{"formula": "freestanding (110)-oriented monoclinic Hf0.5Zr0.5O2 (P21/c) thin film with a thickness of 8 cation layers", "case": "Hf and Zr ordered on alternate planes, bare slab with its in-plane cell relaxed, areas taken before relaxation", "xc": "HSE06 on r²SCAN+rVV10 geometries", "remark": "not checked against measurements; the k-mesh can miss a band edge", "electron affinity (from the bulk band edge, mean of both faces) [eV]": 1.45}
{"formula": "a free-standing (110) film of 12 cation layers cut from monoclinic (P21/c) HfO2", "case": "bare", "xc": "one-shot HSE06 on r²SCAN+rVV10 orbitals and geometries", "remark": "not checked against measurements; the k-mesh can miss a band edge", "electron affinity (from the bulk band edge, mean of both faces) [eV]": 1.20}
{"formula": "freestanding (001)-oriented tetragonal ZrO2 (P42/nmc) thin film with a thickness of 8 cation layers", "case": "H2O adsorbed on both surfaces at 2 per 26 Å² each, indexed to lattice parameters 3.6, 3.6 and 5.2 Å", "xc": "one-shot HSE06 on r²SCAN+rVV10 orbitals and geometries", "remark": "not checked against measurements; it may have no barrier to the lower form; sensitive to the arrangement of H; only metastable; the k-mesh can miss a band edge", "electron affinity (from the bulk band edge, mean of both faces) [eV]": 1.77}